With DFT-r2SCAN, we obtain for barium bismuthate (BaBiO3) in No. 221 a R(450 nm) of 12 %, a R(550 nm) of 5 %, a R(633 nm) of 0.0 % and a R(650 nm) of 2 %.
With DFT-r2SCAN, we obtain for BaAg3Cd2 in P6/mmm a R(450 nm) of 61 %, a R(550 nm) of 64 %, a R(633 nm) of 75 % and a R(650 nm) of 76 %.
Calculations on Sc4Ru2CuGa in R-3m with DFT-r2SCAN yield a R(450 nm) of 44 %, a R(550 nm) of 46 %, a R(633 nm) of 40 % and a R(650 nm) of 39 %.
With DFT-r2SCAN, we obtain for Nb2Ni2Ru in No. 127 a R(450 nm) of 61 %, a R(550 nm) of 58 %, a R(633 nm) of 56 % and a R(650 nm) of 56 %.
With DFT-r2SCAN, we obtain for Nb3RhIr2 in P4/mmm a R(450 nm) of 61 %, a R(550 nm) of 59 %, a R(633 nm) of 55 % and a R(650 nm) of 54 %.
With DFT-r2SCAN, we obtain for Y6PtP2Se3 in No. 12 a R(450 nm) of 25 %, a R(550 nm) of 20 %, a R(633 nm) of 22 % and a R(650 nm) of 22 %.
With DFT-r2SCAN, we obtain for Sr2Rh3PdSb4 in No. 115 a R(450 nm) of 33 %, a R(550 nm) of 46 %, a R(633 nm) of 51 % and a R(650 nm) of 53 %.
With DFT-r2SCAN, we obtain for MgSn in No. 38 a R(450 nm) of 75 %, a R(550 nm) of 78 %, a R(633 nm) of 83 % and a R(650 nm) of 84 %.
With DFT-r2SCAN, we obtain for LaAg2Al10 in No. 69 a R(450 nm) of 74 %, a R(550 nm) of 77 %, a R(633 nm) of 79 % and a R(650 nm) of 79 %.
With DFT-r2SCAN, we obtain for Sc2AuAl in No. 38 a R(450 nm) of 42 %, a R(550 nm) of 52 %, a R(633 nm) of 52 % and a R(650 nm) of 54 %.
Calculations on BaCuSb3 in Cmcm with r2SCAN+rVV10 yield a R(450 nm) of 52 %, a R(550 nm) of 55 %, a R(633 nm) of 57 % and a R(650 nm) of 57 %.
With DFT-r2SCAN, we obtain for Ni7AlSb2As2 in No. 139 a R(450 nm) of 59 %, a R(550 nm) of 63 %, a R(633 nm) of 65 % and a R(650 nm) of 66 %.
Calculations on Zr4Al in No. 87 with DFT-r2SCAN yield a R(450 nm) of 58 %, a R(550 nm) of 59 %, a R(633 nm) of 60 % and a R(650 nm) of 60 %.
With DFT-r2SCAN, we obtain for Y5Pd2Te in No. 140 a R(450 nm) of 38 %, a R(550 nm) of 48 %, a R(633 nm) of 54 % and a R(650 nm) of 55 %.
With r2SCAN+rVV10, we obtain for Mg4In3Bi2 in P-1 a R(450 nm) of 75 %, a R(550 nm) of 76 %, a R(633 nm) of 78 % and a R(650 nm) of 78 %.
Calculations on TaFeCo in Imma with DFT-r2SCAN yield a R(450 nm) of 57 %, a R(550 nm) of 57 %, a R(633 nm) of 60 % and a R(650 nm) of 61 %.
Calculations on Y5Ge3 in No. 193 with DFT-r2SCAN yield a R(450 nm) of 48 %, a R(550 nm) of 45 %, a R(633 nm) of 47 % and a R(650 nm) of 47 %.
Calculations on Hf2V3Mo in R-3m with DFT-r2SCAN yield a R(450 nm) of 62 %, a R(550 nm) of 64 %, a R(633 nm) of 60 % and a R(650 nm) of 60 %.
Calculations on Nb5Ga2Ge in No. 140 with DFT-r2SCAN yield a R(450 nm) of 49 %, a R(550 nm) of 51 %, a R(633 nm) of 52 % and a R(650 nm) of 52 %.
With DFT-r2SCAN, we obtain for ordered YGe0.25Si0.75 in No. 25 a R(450 nm) of 45 %, a R(550 nm) of 40 %, a R(633 nm) of 42 % and a R(650 nm) of 42 %.
Calculations on TiPd2Au2 in P21/m with DFT-r2SCAN yield a R(450 nm) of 66 %, a R(550 nm) of 58 %, a R(633 nm) of 54 % and a R(650 nm) of 54 %.
Calculations on HfMoMn4 in No. 216 with DFT-r2SCAN yield a R(450 nm) of 56 %, a R(550 nm) of 55 %, a R(633 nm) of 57 % and a R(650 nm) of 57 %.
Calculations on Ta4Au2CN in No. 164 with DFT-r2SCAN yield a R(450 nm) of 49 %, a R(550 nm) of 52 %, a R(633 nm) of 56 % and a R(650 nm) of 56 %.
With DFT-r2SCAN, we obtain for V6RhCu in Pm-3 a R(450 nm) of 60 %, a R(550 nm) of 68 %, a R(633 nm) of 68 % and a R(650 nm) of 68 %.